First-principles data

Within r2SCAN molecular dynamics, one impact of a neutral 50 eV Ar atom on non-crystalline SiO2 having 1.4 free OH groups per nm² of surface (incident along the normal, aimed at a point 0.1 Å from the highest Si atom, on a line that passes 1.28 Å from O at the top and 1.96 Å from H 0.1 Å above the top, slab at 0 K, depths below the host's highest atom, negative above it) (remark: one trajectory, not a mean; a learned potential made the glass) is found to have a kinetic energy of the projectile (at 0.8 fs) of 50.01 eV, a kinetic energy of the projectile (at 5 fs) of 49.85 eV, a kinetic energy of the projectile (at 9.2 fs) of 48.51 eV, a kinetic energy of the projectile (at 13.6 fs) of 42.39 eV, a kinetic energy of the projectile (at 18.4 fs) of 26.17 eV and a kinetic energy of the projectile (at 20.9 fs) of 12.27 eV.